Computed values

Crystal & Space group & Case & Theory & Result \\
\hline
Hg$_{2}$VO$_{3}$ & C2/m & - & r²SCAN & atomic volume 17.5 Å^3/atom \\
TiSn$_{7}$O$_{16}$ & Cmmm & temperature: 300 & Boltzmann equation in PET-MAD, on a structure that the potential relaxed and DFT didn't & mean phonon thermal conductivity κ$_{ph}$ at 300 K from the Peierls-Boltzmann equation with a learned interatomic potential 24.17 W/m-K; largest eigenvalue of the κ$_{l}$ tensor at 300 K (MLIP + BTE) 28.07 W/m-K; MLIP-BTE phonon thermal conductivity at 300 K, minimised over all directions 21.04 W/m-K; κ$_{ph}$ anisotropy ratio (max/min, 300 K, MLFF + BTE) 1.33; isotropic average of κ$_{l}$ at 300 K in the absence of isotopic disorder (MLFF-based Boltzmann transport calculation) 25.04 W/m-K; mode-averaged relative phonon linewidth ⟨Γ/ω⟩ (MLFF + BTE, 300 K) 1.00 % \\